Task: estimate the rev-vdW-DF2 result for Ti(CH3)2Cl2* + H* → Ti(CH3)Cl2* + CH4* on γ-TiAl(110) (Al termination).
Answer: Ti-C distance in the transition state (breaking bond) 2.26 Å, C-H distance in the transition state (forming bond) 1.57 Å, magnitude of the transition state's imaginary frequency (rigid slab) 1138 cm-1, net Bader charge on the adsorbate in the transition state -1.68 e and zero-point correction to the forward barrier -0.04 eV

Task: estimate the rev-vdW-DF2//r2SCAN+rVV10 result for the etch step HCl(g) → Cl (on 1 Al) + H (on 1 O) (HCl splitting its H-Cl bond, starting over Al and O) on clean (1-102) facet of α-Al2O3 (A = 1.22 nm² per surface cell) (remark: not checked against measurements).
Answer: adsorption energy before reaction (negative if bound) -0.47 eV and reaction energy (from the separated reactants to the product) -1.87 eV

Task: estimate the binary-encounter-Bethe (BEB) theory on Hartree-Fock orbitals with an ωB97M-V threshold result for gaseous Rh(acac)(cod) (name: (acetylacetonato)(1,5-cyclooctadiene)rhodium) (remark: not checked against measurements; Hartree-Fock's electronic state may differ from DFT's).
Answer: electron-impact ionization rate coefficient (Maxwellian electrons, kT = 2 eV) 1.4e-15 m³/s, electron-impact ionization rate coefficient (Maxwellian electrons, kT = 3 eV) 8.9e-15 m³/s, electron-impact ionization rate coefficient (Maxwellian electrons, kT = 5 eV) 5.2e-14 m³/s and electron-impact ionization rate coefficient (Maxwellian electrons, kT = 10 eV) 2.6e-13 m³/s

Task: estimate the r2SCAN+SOC result for tetragonal Au2Y (space group I4/mmm) (r2SCAN-relaxed structure).
Answer: ballistic conductance per area (across the (001) plane) 0.467 ×10¹⁵ S/m², ballistic conductance per area (across the (100) plane) 0.432 ×10¹⁵ S/m², ballistic conductance per area (across the (110) plane) 0.447 ×10¹⁵ S/m², ballistic conductance per area (across the (101) plane) 0.450 ×10¹⁵ S/m² and ballistic conductance per area (across the (111) plane) 0.454 ×10¹⁵ S/m²

Task: estimate the HSE06 hybrid DFT result for the W-vacancy pair (W_Ti–V_Ti) in anatase (titania) (ground-state configuration along the migration path) (remark: not checked against measurements).
Answer: lowest principal value of the elastic dipole (positive if it expands the crystal) (charge -2, Fermi level at the valence band top) -0.1 eV, middle principal value of the elastic dipole (positive if it expands the crystal) (charge -2, Fermi level at the valence band top) 11.4 eV and highest principal value of the elastic dipole (positive if it expands the crystal) (charge -2, Fermi level at the valence band top) 15.4 eV

Task: estimate the transition-state theory on optB88-vdW//r2SCAN+rVV10 result for the reaction O-[C4H12NSi]* + MoCl5 → O-MoCl4* + [C4H12NSi]Cl at a full inhibitor layer of bis(dimethylamino)dimethylsilane (bound by SiMe2(NMe2)2 + H* → SiC4H12N* + C2H7N; 2.1 per nm²) on amorphous SiO2 with 4.1 OH per nm² (1.45 nm² cell, gas at 10 Pa) (remark: not checked against measurements; one patch of a glass that a learned potential made; the slab has a lower form; with estimated vibrations).
Answer: log10 of the net rate per site in s⁻¹, ignoring competing reactions (250 °C) -15.9, log10 of the net rate per site in s⁻¹, ignoring competing reactions (400 °C) -12.6 and log10 of the net rate per site in s⁻¹, ignoring competing reactions (550 °C) -10.5

Task: estimate the HSE06 hybrid DFT result for P adatom on free-standing monolayer 2H-WS2 (remark: the same atoms are lower as another defect; not checked against measurements).
Answer: binding energy of the free neutral atom to the sheet (positive if bound) 0.24 eV

Q: What does ωB97M-V//ωB97X-D3(BJ) give for the gas-phase dissociative ionization e⁻ + Mo(allyl)(CO) → Mo(CO) + allyl⁺ + 2 e⁻ (remark: not checked against measurements; a ground state's spin is unsure)?
A: The thermochemical threshold energy at 0 K is 10.95 eV.

Task: estimate the r2SCAN+rVV10 result for the reaction Ru(chd)(CO)3 → Ru(chd)(CO)2* + CO* (Ru(chd)(CO)3 = tricarbonyl(1,3-cyclohexadiene)ruthenium) at a full inhibitor layer of bis(dimethylamino)dimethylsilane (bound by SiMe2(NMe2)2 → SiC6H17N2* + ½ H2; 1.9 per nm²), less one molecule per cell, on pristine Ru(0001) (slab cell with a surface area of 1.57 nm²) (remark: an unconfirmed saddle).
Answer: Bader charge of the reacting C atom at the transition state 0.44 e

Task: estimate the ωB97M-V//ωB97X-D3(BJ) result for the gas-phase dissociation GaH3(thf)⁺ → GaH2(thf)⁺ + H (thf: tetrahydrofuran) (remark: not checked against measurements).
Answer: dissociation energy at 0 K 0.04 eV

Task: estimate the rev-vdW-DF2 result for TaBr3 adsorbed on the nitrogen-terminated (10-11) face of epsilon-phase TaN.
Answer: shortest bond from adsorbate Ta to surface N 2.08 Å, shortest bond from adsorbate Ta to surface Ta 2.61 Å, shortest bond from adsorbate Br to surface Ta 2.76 Å and longest Ta-Br bond length within the adsorbate 2.79 Å

Task: estimate the RPBE on r2SCAN+rVV10 geometries result for Y single atom + V_Se(top) + V_Se(bottom), same column, in free-standing 1H-MoSe2 monolayer (remark: not checked against measurements; leaving the opening costs more).
Answer: barrier to pass through the sheet from where it lands 2.96 eV

Q: What does r2SCAN meta-GGA give for a Zn atom (bonded to 4 O; 2.86 Å from the defect) at interstitial H (charge +1; as a hydroxyl; nearest metals Ga at 2.3 Å, Ga at 2.7 Å, In at 2.8 Å, Zn at 2.9 Å and In at 3.0 Å) in amorphous InGaZnO4 (cooled at 3 K/ps) (remark: such values missed their lab check; a learned potential made the glass; includes a lasting rearrangement of the glass)?
A: The quadrupole coupling C_Q of ⁶⁷Zn is 33.7 MHz and the field-gradient asymmetry η is 0.75.

Q: What does r2SCAN meta-GGA give for the 9 non-hydroxyl O atoms (those within 4 Å of the defect) at interstitial H (charge +1; as a hydroxyl; nearest metals In at 2.6 Å, In at 2.6 Å, In at 2.7 Å, In at 2.8 Å and Zn at 3.5 Å) in a-InGaZnO (In:Ga:Zn = 5:1:6) (remark: not checked against measurements; a learned potential made the glass; includes a lasting rearrangement of the glass; without the cell's charged background, about 0.2 eV higher per unit of positive charge)?
A: The mean initial-state O 1s binding-energy shift (relative to the same atoms without the defect) is 0.00 eV.

Task: estimate the rev-vdW-DF2 result for the reaction CCHCH2CCCHCHC* → CCH2CHC* + CCHCHC* on Rh(211) (remark: this method missed its lab check).
Answer: activation barrier from the adsorbed reactant 1.60 eV

Q: What does transition-state theory on HSE06-D3(BJ)//r2SCAN+rVV10 give for the reaction SiH3* → SiH2* + H* (decomposition of an adsorbed fragment; the group's H moves to a surface Si atom that is three or more bonds from its site, and its Si atom bonds to a surface Ge atom that is two bonds from its site) at the two atoms of one dimer (Si-SiH3 and Si-H) on otherwise clean Si(001)-2×1, with one Ge atom in the nearest like top site that isn't bonded to the site (2.36 nm² cell) (remark: r2SCAN+rVV10 missed its lab check on barriers; a spin crossing wasn't calculated; a structure isn't fully relaxed)?
A: The log10 of the rate constant of crossing the barrier in s⁻¹ (400 °C) is 5.5, the log10 of the rate constant of crossing the barrier in s⁻¹ (600 °C) is 7.2, the log10 of the rate constant of crossing the barrier in s⁻¹ (800 °C) is 8.2 and the log10 of the rate constant of crossing the barrier in s⁻¹ (1000 °C) is 8.9.

Q: What does r2SCAN meta-GGA give for CsHg2 (space group Imma) (r2SCAN structure, axes a < b < c)?
A: The product ρλ of resistivity and mean free path (constant mean free path, along a) is 24.2 ×10⁻¹⁶ Ω m², the product ρλ of resistivity and mean free path (constant mean free path, along b) is 30.3 ×10⁻¹⁶ Ω m², the product ρλ of resistivity and mean free path (constant mean free path, along c) is 35.5 ×10⁻¹⁶ Ω m² and the product ρλ of resistivity and mean free path (constant mean free path, from the conductivity's mean over directions) is 29.3 ×10⁻¹⁶ Ω m².

Task: estimate the r2SCAN+rVV10 result for W-doped monoclinic HfO2 (P21/c) with 6.25% of cation sites doped and charge-compensating cation vacancies on 3.12% of cation sites (σ = 0, single SQS configuration, Hf29W2O64).
Answer: mean Bader charge of W 3.12 e, mean Bader charge of Hf 2.72 e and mean Bader charge of O -1.33 e

Q: What does rev-vdW-DF2 give for SiH4 adsorbed on the Co/Si-terminated (100) surface of CoSi precovered with Co at 20.5 nm⁻² (lateral cell area: 1.17 nm²) (remark: this method missed its lab check on clean surfaces; it may split as it lands)?
A: The adsorption energy (negative if bound) is -1.71 eV.

Task: estimate the r2SCAN meta-GGA result for the intrinsic stacking fault on (111) in a random diamond-cubic Si0.917Ge0.083 alloy (unsegregated) (remark: this method missed its lab check).
Answer: fault energy 55.4 mJ/m²

Task: estimate the ωB97M-V/C-PCM//B3LYP-D4 result for the aqueous cleavage of the Ge-Si bond of Ge(OSiH3)3-SiH3 (a cluster model of SiGe under its native oxide) by HF (3 further explicit waters, etchant at 1 mol/L, direct path with no adduct) (remark: this method missed its lab check; ωB97M-V's barriers for Ge and SiGe are far above those from measured etch rates).
Answer: Gibbs energy barrier at 25 °C (largest rise from the reactants or any minimum reached first) 200.2 kJ/mol and log10 of the Eyring rate per bond in s⁻¹ (25 °C, 1 mol/L of etchant) -22.3

Task: estimate the r2SCAN meta-GGA result for an interstitial C defect in the near-interface region of a SiO2/4H-SiC(11-20) stack (a-SiO2, distance to interface 1 = 4.7 Å, q = +2: bonds to 2 O + 1 Si, q = -2: bonds to 1 O + 2 Si) (remark: one site in one model; shallow levels aren't counted; includes a wider rearrangement of the stack).
Answer: stable charge with the Fermi level at the VBM of 4H-SiC 2 e and stable charge with the Fermi level at the CBM of 4H-SiC -1 e

Task: estimate the DD-PBE0 result for N on O's site in amorphous In-Zn oxide (In:Zn = 1:2) (at an O site originally bonded to Zn at 1.96 Å, In at 2.22 Å, In at 2.23 Å, In at 2.26 Å) (remark: a learned potential made the glass; not checked against measurements, and a related check on crystals missed; a single hole may be bound too weakly; one site in one model).
Answer: transition level below conduction band (+1/0) 1.17 eV, transition level below conduction band (0/-1) 1.18 eV, transition level above valence band (+1/0) 1.50 eV and transition level above valence band (0/-1) 1.48 eV

Q: What does ωB97X-D3(BJ) give for gaseous CoCl(OH)⁻ (triplet, anion of: chloro(hydroxo)cobalt)?
A: The Co-Cl distance is 2.187 Å, the Co-O distance is 1.846 Å and the Cl-Co-O angle is 176 degrees.

Task: estimate the optB88-vdW//rev-vdW-DF2 result for tetragonal titanium dihydride (remark: not checked against measurements).
Answer: formation energy -0.53 eV/atom
Measurements on it find a formation enthalpy of -144.3 kJ/mol (298.15 K).

Task: estimate the rev-vdW-DF2 result for the reaction 7/12 NbSi2(s) + SiH3N(CH3)2(g) → 1/4 Si3N4(s) + 7/12 NbC(s) + 17/12 SiC(s) + 9/2 H2(g) (remark: not checked against measurements).
Answer: electronic reaction energy -1.66 eV, reaction free energy with each gas at 1 bar (200 °C) -3.95 eV, reaction free energy with each gas at 1 bar (300 °C) -4.28 eV and reaction free energy with each gas at 1 bar (400 °C) -4.62 eV

Task: estimate the r2SCAN+rVV10 result for polar orthorhombic (Pca21) Hf0.5Zr0.5O2 with La on 12.5% of the cation sites and compensating vacancies on 3.12% of the O sites ((001) film at +2% biaxial strain, one quasi-random Hf14Zr14La4O62 cell, single domain, axis 1 the long one and 3 along the polarization as counted from fluorite) (remark: not checked against measurements; the polar phase is strongly distorted).
Answer: piezoelectric constant d33,f of a clamped film (along its normal) -4.02 pm/V

Task: estimate the r2SCAN with HSE06 band edges result for a Re dopant on a Zn site in zinc(II) oxide (remark: spin-orbit coupling matters here, and is left out; less sure for a partly filled d or f shell; a charge may not be stable; an unsure finite-size correction; the host's gap may be too narrow).
Answer: transition level above valence band (+4/+3) 0.16 eV and transition level below conduction band (+4/+3) 2.38 eV

Q: What does r2SCAN+rVV10 give for scandium-doped wurtzite AlN (25% of cation sites) ((0001) film, +3% epitaxial strain, one Al36Sc12N48 SQS supercell)?
A: The density is 3.288 g/cm³, the effective polar phonon frequency (perpendicular to c) is 592 cm-1 and the effective polar phonon frequency (along c) is 462 cm-1.

Task: estimate the r2SCAN+rVV10 result for yttrium-doped wurtzite AlN (16.7% of cation sites) ((0001) film, -2% biaxial strain, one Al40Y8N48 SQS, lowest-barrier unconstrained switching path found, 48 f.u.).
Answer: volume per cation site (at the transition state) 22.77 Å³, c/a ratio (at the transition state) 1.667 and computed band gap (at the transition state) 3.45 eV

Task: estimate the r2SCAN meta-GGA result for cubic elemental silicon (space group Fd-3m) (shear plane (111), shear direction [11-2], constant isotropic confining pressure 4 GPa, all other stresses relaxed, stress and strain zeroed after pressurization).
Answer: volume change (at 1.4% shear strain) 0.0 %, volume change (at 3.5% shear strain) 0.0 %, volume change (at 7% shear strain) -0.1 %, volume change (at 10.5% shear strain) -0.3 %, volume change (at 14% shear strain) -0.6 % and volume change (at 17.5% shear strain) -1.1 %

Q: What does B3LYP-D4/C-PCM give for the second transition state in the aqueous cleavage of the Si-O bond of SiH(OH)2-OSiH3 (a cluster model of hydrogen silsesquioxane) by F⁻ (3 further explicit waters, etchant at 1 mol/L, associative path; at this point: Si-O breaks)?
A: The Si-O distance (bond to the leaving group) is 2.479 Å and the magnitude of the imaginary frequency is 93 cm-1.